DFT results

NiAu₂Zn₃, (101) film, around 9 Å in thickness, indices relative to the ordered structure's axes, outermost Au exchanged for Ag by HSE => calculated E_g 0.00 eV
CuAl₁₁(100) in C2/m, 21.7 Å thick layer by AM05 => calculated E_g 0.00 eV
Ag₂Cu₅(100) in I4/mmm, 4.1 Å thick layer by r²SCAN => calculated E_g 0.00 eV
LaFe₂Si(11-20) in R-3m, 4.0 Å thick layer by optPBE-vdW => calculated E_g 0.00 eV
Cu₂ZrS₃ in P2₁/m by r2SCAN+D3(BJ)-ATM+SOC => calculated E_g 0.81 eV
Ta₂W₃, (001) film, approx. thickness: 8 Å, orientation: {100} (parent cubic basis), substitution: Mo for outermost W by HSE12s => calculated E_g 0.00 eV
ordered Zr₀.₅Ti₀.₅As(11-20) in P-3m1, 5.5 Å thick layer by HSE => calculated E_g 0.00 eV
Pd8InGa2 in Immm by r²SCAN => calculated E_g 0.00 eV
LaPd₄Sn₂ in P4₂/mnm by MS0 => calculated E_g 0.00 eV
TiAl₃N₄(100) in I4/mmm, 10.3 Å thick layer by optB88-vdW => calculated E_g 0.00 eV
Sr₃ZnNb₂O₉ (strontium zinc niobate) in P-3m1 by HSE => calculated E_g 4.43 eV
ordered In₀.₅Al₀.₅P₀.₅As₀.₅ in P222₁ by HSE => calculated E_g 1.97 eV
YNi4Ga2Al in R-3m, (10-10) surface, 4.6 Å film by HISS => calculated E_g 0.00 eV
BaPt₂AsSb in P2₁/m by HSE => calculated E_g 0.00 eV
HfIrCoIn(110) in F-43m, 6.7 Å thick layer by GGA-PBEsol => calculated E_g 0.00 eV
LaAg2Zn2, (100) film, about 8 Å thick (on the ordered crystal's own axes), with Cu for the outermost Ag by HISS => calculated E_g 0.00 eV